According to r²SCAN, RhNiTa2 (Pmm2, no. 25) (3/3 superlattice) has a calculated density of 14.54 g/cm³, a ⟨dNN⟩ of 2.664 angstrom, an a-axis lattice constant of 2.790 angstrom, a length of lattice vector b of 13.51 angstrom, a cell length c of 4.760 angstrom and an average nearest-neighbor distance around Rh (CN = 12) of 2.787 angstrom.